- Mg₃ZnO₄ (#65), -3% (001) biaxial strain, out-of-plane dimension fixed: DFT-PBEsol (remark: without LO-TO splitting) top optical phonon 603 cm⁻¹
- HfCl₄ (#15): optB88-vdW energy of formation -2.15 eV per atom [expt.: HfCl4 (P2/c): formation enthalpy = -239 kcal/mol]
- PtMg2 (Fm-3m): DFT-PBE bulk modulus 70 GPa
- cubic diamond (C), +2% (001) biaxial strain, out-of-plane dimension fixed: DFT-PBEsol (remark: without LO-TO splitting) top optical phonon 1265 cm⁻¹ [expt.: unstrained C (diamond, Fd-3m): highest zone-centre phonon = 1332 cm⁻¹ (single crystal, T2g, Raman)]
- BaPbTi2O6 (P4/mmm): DFT-HSE06 computed band gap 3.12 eV
- Se (#148): PET-MAD-S 1.6 (machine-learned potential) (remark: doubtful: it includes the strain energy of another functional's geometry) energy relative to the P3221 structure 17.18 meV/atom
- CoSi₂ (#139): DFT-PBE energy of formation -0.05 eV per atom [expt.: CoSi2 (Fm-3m): formation enthalpy = -99 kJ/mol (298 K)]
- Ge₃SiO₈ (#71), [100] axis strained uniaxially by -2.4%: PBE0@PBE computed smallest direct gap 4.797 eV
- AlInN₂ (#123): PET-OMat-S (machine-learned potential) bulk modulus 187 GPa
- NbW3O8 (Cmmm), +3% uniaxial strain along [001]: DFT-PBEsol computed band gap 0.00 eV
- LiInTi₂O₆ (#146): DFT-PBEsol volume 10.8 Å³ per atom
- LaSn2NbO6 (P4/mmm): DFT-r2SCAN volume 16.1 Å³ per atom
- In₂TeSe, two-dimensional (2D) nanosheet: DFT-PBEsol energy of formation -0.36 eV per atom
- wurtzite AlN (#186), +3% (0001) biaxial strain, out-of-plane dimension fixed: GW (G0W0 from LDA) computed smallest direct gap 5.161 eV [expt.: unstrained AlN (adamantine, P63mc): band gap = 6.2 eV (300 K)]
- Zn₂SeS (#156): PW91 hole mass (harmonic mean over directions) 0.334 m_e
- cubic perovskite BaTiO₃, [001], [110] shear strain component = +3.6%: DFT-HSE06 computed smallest direct gap 3.087 eV [expt.: unstrained BaTiO3 (Pm-3m): band gap = 3.41 eV (thermal gap from high-temperature equilibrium conductivity (above 600 C), conductivity minimum vs PO2)]